DFT results

Crystal, Case, Theory, Remark, Result
Si–Si cleavage step in silicon wet etching by aqueous HF/acetic acid (cluster model Si(SiH3)2(OH)-SiH3), "associative reaction path, 1 M etchant as a preformed complex, 3 added explicit waters", PBE0-D3(BJ)/SMD//B3LYP-D4, this method missed its lab check; the change with temperature is unreliable, per-bond log10 TST rate (rate in s⁻¹) for 1 M preassociated etchant at T = 80 °C -2.4
the aqueous cleavage of the B-F bond of [B(OH)2F-F]⁻ by OH⁻, "3 further explicit waters, etchant at 1 mol/L, dissociative path", r2SCAN-D4/SMD//B3LYP-D4, this method missed its lab check; the change with temperature is unreliable; continuum solvation is poor at so high a charge, log10 of the per-bond transition state theory rate in s⁻¹ at 80 °C in 1 M etchant 1.7
Ge–Ge bond scission by OH⁻ in water for the germanium model cluster GeH2F–GeH3, "3 additional explicit H₂O, etchant at 1 mol L⁻¹, associative reaction path", PBE0-D3(BJ)/SMD//B3LYP-D4, this method missed its lab check; the change with temperature is unreliable; ωB97M-V's barriers for Ge and SiGe are far above those from measured etch rates, log10 of the per-bond transition state theory rate in s⁻¹ at 80 °C in 1 M etchant 0.3
aqueous Si–N bond cleavage in Si(OH)3-NHSiH3 (Si3N4 cluster model) by H2O with the assistance of HF, "3 additional explicit H₂O, etchant at 1 mol L⁻¹, associative reaction path", ωB97M-V/C-PCM//B3LYP-D4, this method missed its lab check; the change with temperature is unreliable; ωB97M-V's Si-N barriers are far below those from measured etch rates, log10 of the per-bond transition state theory rate in s⁻¹ at 80 °C in 1 M etchant 3.8